DFT results

CsCaI3 (cesium calcium iodide) [R-3c, No. 167], point defect Se_I, substituted fraction x = 1/18
functional: DFT-PBEsol
M_tot per cell: 1 μB
largest single-site spin moment (m_max): 0.590 μB

RbMgCl3 (rubidium magnesium chloride) [Pm-3m, No. 221], point defect Cu_Mg, substituted fraction x = 1/7
functional: r²SCAN+rVV10
M_tot per cell: 1 μB
largest single-site spin moment (m_max): 0.595 μB

PtFe2 [Fd-3m, No. 227], point defect Ir_Pt, substituted fraction x = 1/8
functional: DFT-r2SCAN
remark: doubtful
M_tot per cell: 48.34 μB

IrCa4 [Pm-3m, No. 221], point defect Fe_Ir, substituted fraction x = 1/8
functional: HISS
remark: doubtful
M_tot per cell: 2.895 μB

Ba4P2S [I41/amd, No. 141], neutral point defect V_Ba, simulation box of 28 atoms
functional: PBEsol+SOC
M_tot per cell: 1.985 μB
largest magnitude of the atomic orbital moment μ_L: 0.005 μB

BSF [P21/m, No. 11], neutral point defect V_B, simulation box of 24 atoms
functional: rVV10
remark: doubtful: the moment doesn't fit the electron count, so bands are partly filled on this k-mesh
M_tot per cell: 0.781 μB
largest single-site spin moment (m_max): 0.156 μB

Cu2CdSnTe4 [I-42m], Ir substituting for Cd, 1 in 4
functional: EV93
remark: doubtful: the moment doesn't fit the electron count, so bands are partly filled on this k-mesh
M_tot per cell: 0.652 μB
largest single-site spin moment (m_max): 0.246 μB

LiBr (lithium bromide) [F-43m, No. 216], point defect Te_Br, substituted fraction x = 1/27
functional: DFT-r2SCAN
M_tot per cell: 1 μB
largest single-site spin moment (m_max): 0.494 μB

MoS2Cl3 [P21/c, No. 14], neutral point defect V_Cl (site 2 of 3), simulation box of 24 atoms
functional: r²SCAN+D3(BJ)
M_tot per cell: 1 μB
largest single-site spin moment (m_max): 0.807 μB

ZnMg2SSe2 [Cmc21, No. 36], point defect Sb_Se, substituted fraction x = 1/16
functional: DFT-PBEsol
M_tot per cell: 1 μB
largest single-site spin moment (m_max): 0.264 μB

PbMnTeO6 [P312, No. 149], neutral point defect V_O, simulation box of 27 atoms
functional: DFT-r2SCAN
remark: not the ground state
M_tot per cell: 9 μB
largest single-site spin moment (m_max): 2.660 μB

Al3MoW2N6 [P3m1, No. 156], neutral point defect V_Al (site 2 of 3), simulation box of 48 atoms
functional: DFT-r2SCAN
remark: doubtful
M_tot per cell: 1.868 μB